Computed values

hybrid DFT (HSE06) run on Ag₂O₃ (silver oxide) [Fdd2, No. 43], Cr_Ag, 1 of 12 replaced finished: substitution energy = -3.82 eV
hybrid DFT (HSE06) run on Fe₃O₄ (iron oxide) [Amm2, No. 38], Ga_Fe (site 1 of 2), 1 of 18 replaced (remark: doubtful: the cell isn't fully relaxed) finished: substitution energy = -0.99 eV
PET-OMat-S (machine-learned potential) run on MnRhCoGe (manganese rhodium cobalt germanide) [F4̄3m, No. 216], Pt_Rh, 1 of 8 replaced finished: substitution energy = 0.37 eV
DFT (LDA) run on Ga3N2As [P63mc], Si substituting for Ga (next to 4 N), 1 in 24 (remark: doubtful: it includes the strain energy of another functional's geometry) finished: substitution energy = 0.10 eV